DFT results

With HSE06 hybrid DFT, we obtain for In₂HgO₄ (Fd3̄m, cubic) a Poisson's ratio (Hill average) of 0.357, a longitudinal speed of sound in a polycrystal of 5.025 km/s, a transverse speed of sound in a polycrystal of 2.370 km/s and an elastic Debye temperature of 327.4 K.
Calculations on Cu₂GeTe₃ (Immm, orthorhombic) with PET-MAD-S 1.6 (machine-learned potential) yield a bulk modulus of 67 GPa.
Calculations on Ni₅Ti (Cmmm, orthorhombic) ((001)-plane biaxial strain: +1.5%) with SevenNet-l3i5 (machine-learned potential) yield an energy relative to the unstrained cell of 2.748 meV/atom and a mean in-plane stress, positive in tension of 2.494 GPa.
With DFT (PBEsol), we obtain for Pt₇Mn₃ (C2/m, monoclinic) (moments aligned ferromagnetically) a formation energy of -0.29 eV per atom.
With MGGAC, we obtain for Ta2TiGe3C6 (P3m1) a density of states within about 0.4 eV of the Fermi level of 0.282 states/eV per atom.
With MACE-MPA-0 (machine-learned potential), we obtain for Co₇PdGe₄ (P3̄m1, trigonal) a formation energy of -0.13 eV per atom.
With DFT (PBEsol), we obtain for Li₃SbO₄ (C2/m, monoclinic) a density of 4.540 g/cm³, a mean distance to the nearest neighbour of 1.995 Å, a lattice constant a of 9.901 Å, a lattice constant b of 3.049 Å, a lattice constant c of 5.140 Å and a β of the conventional cell of 103.1 °.
With MACE-MPA-0 (machine-learned potential), we obtain for Al₅PtCoTa (Pmm2, orthorhombic) (using the TaCoNiAl₅ cell parameters) a bulk modulus of 197 GPa.
Calculations on BiY₂S₂ (I4/mmm, tetragonal) with r2SCAN meta-GGA yield a density of 5.296 g/cm³, a mean distance to the nearest neighbour of 2.883 Å, a lattice constant a of 4.479 Å, a lattice constant c of 14.10 Å and a mean distance from the S site to its 4 nearest neighbours of 2.653 Å.
With r2SCAN meta-GGA, we obtain for PtNa₂C₆N₆ (P3̄1m, trigonal) (remark: doubtful) a hole mass (harmonic mean over directions) of 3.117 m_e.
With HSE06 hybrid DFT, we obtain for Ca2PdAu3Cd2 (P3m1) a theoretical band gap of 0.00 eV.
With DFT (PBEsol), we obtain for SnCdPb₂Te₄ (R3m, rhombohedral) a formation energy of -0.32 eV per atom.
Calculations on AlPt₂Ti (P4/mmm, tetragonal) ((001)-plane biaxial strain: -1%) with rev-vdW-DF2 (remark: without LO-TO splitting) yield a highest zone-center phonon frequency of 341 cm⁻¹.
With r2SCAN meta-GGA, we obtain for ordered SrTa₀.₅Nb₀.₅NO₂ (P4cc, tetragonal) (pressurized to 2.5 GPa) a volume of 13.1 Å³ per atom.
With DFT (PBEsol), we obtain for NiInLi₂F₈ (Cmmm, orthorhombic) (pressurized to 9 GPa) a net magnetic moment of 0.08 μB per atom.
With SCAN, we obtain for ZnAu₂GeS₄ (Pmn2₁, orthorhombic) a theoretical smallest direct gap of 1.237 eV.